formula  space group  case  theory  result
Nb$_2$Cu$_3$  Immm  lattice parameters set to Nb$_2$Pd$_3$ values  r²SCAN+SOC  density of states N(E) averaged over approximately E$_F$ ± 0.2 eV 0.770 states/eV per atom
TlSe$_3$Cl  R3m  -  DFT-r2SCAN  lowest ω$_{opt}$(Γ) (< 0 if imaginary) -32.98 cm⁻¹; average high-frequency dielectric constant 5.420; zero-frequency electronic refractive index (directional average) 2.328
IrSiSe  P2$_1$/c  -  DFT-PBEsol  G$_H$ 91.63 GPa; VRH Young's modulus 231.2 GPa; VRH Poisson's ratio 0.262; longitudinal wave speed c$_L$ in a polycrystal 5.403 km/s; transverse sound velocity v$_t$ of the polycrystalline aggregate 3.070 km/s
Zr$_2$MnB$_4$  Immm  -  r²SCAN+rVV10  density of states N(E) averaged over approximately E$_F$ ± 0.4 eV 0.432 states/eV per atom; spin polarization P close to the Fermi level 14.82 %; max. atomic spin moment m$_s$ 3.302 μB; ΔE$_{mix}$ vs. Immm Zr$_3$B$_4$ and Immm Mn$_3$B$_4$ 209.1 meV/atom
MgLaNS  P4/mmm  -  DFT-HSE06  calculated VBM–CBM gap 1.20 eV
In$_5$NAs$_4$  R3m  -  DFT-PBEsol  lowest ω$_{opt}$(Γ) (< 0 if imaginary) 29.33 cm⁻¹
PbB$_2$ZrS$_3$O$_3$  P1  -  DFT-r2SCAN  CBM effective mass 1.18 m_e
In3AlAs3Sb  Pm  -  DFT-PBEsol  Debye temperature Θ$_D$ from the average sound velocity 243.6 K